DFT results

Task: estimate the vdW-DF3-opt1 result for KTlTe2 in I4/mcm, No. 140.
Answer: V/N 33.3 Å3/atom

Task: estimate the WC result for a neutral Rb interstitial in RbGeSbBr6 in P312, No. 149 (27-site supercell, all Δμ = 0 relative to the elemental phases) (remark: doubtful: it includes the strain energy of another functional's geometry).
Answer: ΔEf -1.43 eV

Task: estimate the PBEsol result for a (100)-oriented surface of AgZnGa in I4mm, No. 107 (12.1 Å thick).
Answer: surface energy σ 0.92 J m⁻²

Task: estimate the HSE12 result for a (110)-oriented surface of lutetium niobate in C2/m, No. 12 (11.3 Å thick).
Answer: computed Eg 5.85 eV